DFT results

Crystal & Space group & System & Method & Remark & Surface energy [J/m2] \\
\hline
Co4Ni(0 0 1) surface & Immm & thickness t = 6.1 Å & DFT-r2SCAN & doubtful: it includes the strain energy of another functional's geometry & 2.66 \\
Hf2ZrMo3N6 & P-62m & (10-10) surface, 8.8 Å film & DFT-r2SCAN & - & 2.34 \\
NaIrS2(11-20) surface & P-3m1 & thickness t = 7.3 Å & SCAN+rVV10 & doubtful: it includes the strain energy of another functional's geometry & 1.34 \\
Ca4LaSe5(1 0 0) surface & I4/mmm & thickness t = 8.3 Å & PET-OMat-S (machine-learned potential) & - & 0.74 \\
TiSiO4(0 0 1) surface & P2_1/c & thickness t = 9.5 Å & DFT-PBEsol & - & 1.16 \\
Ni5Zn2As & I4/mmm & (100) surface, 3.6 Å film & DFT-HSE06 & doubtful: it includes the strain energy of another functional's geometry & 1.61 \\
CsSnF3 & Pnma & (010) surface, 9.0 Å film & DFT-PBEsol & - & 0.14 \\
Au3Al2(1 0 0) surface & Pnma & thickness t = 17.9 Å & HSEsol & doubtful: it includes the strain energy of another functional's geometry & 1.50 \\